Calculated properties

* (110) Cr surface in Im-3m, no. 229, 10.1 Å film: PBE (remark: doubtful) vacuum work function 4.80 eV; vs measured: Cr (α, bcc, Im-3m): work function = 4.5 eV
* Hg2ZnTe3 in C2, neutral Zn-on-Te antisite (2-fold site), 24-atom cell, from the pure elements: MACE-MPA-0 (machine-learned potential) formation enthalpy 1.06 eV
* GaBi, (110) film, about 11 Å thick, with P for the outermost Bi: r2SCAN (remark: doubtful) electronic density of states near the Fermi level (within about 0.2 eV) 0.079 states/eV per atom
* Zn3SSe2 in P3m1, no. 156, point defect Br_Se (site 1 of 2), 1 in 8: LDA calculated largest eigenvalue gap in the neighborhood of the Fermi level 0.987 eV, calculated E_LUMO − E_HOMO 0.000 eV
* (100) TaSiAs surface in P4/nmm, no. 129, 5.2 Å film: PBEsol average distance from each atom to its closest neighbor 2.578 Å, slab thickness d between the centres of the outermost atoms 3.497 Å, smallest interatomic separation 2.469 Å
* (100) HInO2 surface in Pmn21, no. 31, 10.0 Å film: PBE slab thickness d between the centres of the outermost atoms 8.732 Å, smallest interatomic separation 1.020 Å
* Zr4Al2CN in P-3m1, no. 164, neutral point defect V_Al, 32-atom cell, from the pure elements: PET-OMat-S (machine-learned potential) formation enthalpy 2.43 eV
* ordered WS1.25Te0.75 in P3m1, no. 156: r2SCAN+rVV10 calculated E_LUMO − E_HOMO 0.000 eV
* (110) L21 TiFe2Sn surface, 6.3 Å film: r2SCAN (remark: doubtful: it includes the strain energy of another functional's geometry) E_surf 1.67 J/m²
* gamma-TiAl: r2SCAN electronic density of states near the Fermi level (within about 0.2 eV) 0.795 states/eV per atom, mean magnitude of the group velocity on the Fermi surface 4.096 10⁵ m/s
* (10-10) MnNiS2 surface in R-3m, no. 166, 3.8 Å film: LDA vacuum work function 5.32 eV
* ordered Na3BSe2.5S0.5 in P1, no. 1: LDA+SOC electron effective mass 1.27 mₑ
* Be4NiSi in F-43m: LDA (remark: doubtful) electronic density of states near the Fermi level (within about 0.4 eV) 0.253 states/eV per atom
* (100) PdNiGe surface in P4/nmm, no. 129, 9.1 Å film: MACE-MPA-0 (machine-learned potential) E_surf 1.36 J/m²
* ScGe2SbS5 in P3m1, no. 156, two-dimensional crystal, 2 layers: r2SCAN+rVV10 (remark: doubtful) vacuum work function 4.21 eV
* ordered LiCl0.75Br0.25 in Cmmm, no. 65, point defect Se_Br, 1 in 4: PBE energy of substitution 2.74 eV
* ordered Ga0.5Al0.5Se0.5S0.5 in P3m1, no. 156, point defect Zn_Ga (next to 1 Ga and 3 S), 1 in 8: PBE+D3(BJ) (remark: doubtful: the moment doesn't fit the electron count, so bands are partly filled on this k-mesh) net spin magnetic moment per cell 0.555 Bohr magnetons, maximum spin magnetic moment on a single atom 0.028 Bohr magnetons
* (111) AuCu3-type ScIn3 surface, 10.3 Å film: revPBE vacuum work function 3.95 eV
* AlCu in P-6m2, no. 187: LDA electronic density of states near the Fermi level (within about 0.2 eV) 0.237 states/eV per atom
* MnSn2 in I4/mcm, (101) surface, 6.2 Å film: LDA (remark: doubtful: it includes the strain energy of another functional's geometry) E_surf 1.12 J/m²
* ordered Ge0.25Si0.75O2 in C2, no. 5, neutral point defect V_O (site 2 of 4), 24-atom cell: LDA average outward displacement of the defect's nearest neighbors -0.280 Å, maximum change in position of a host atom 0.440 Å
* ordered Mg0.5Cd0.5TiO3 in R3, no. 146, neutral point defect V_Ti (site 2 of 2), 40-atom cell: PBEsol average outward displacement of the defect's nearest neighbors 0.259 Å, maximum change in position of a host atom 0.401 Å
* (0001) hexagonal-diamond Ge surface in P63/mmc, no. 194, 6.6 Å film, hydrogen-capped: vdW-DF-cx ionization potential (IP) 4.53 eV
* (010) orthorhombic PdSn surface, 5.9 Å film: PBE vacuum work function 4.09 eV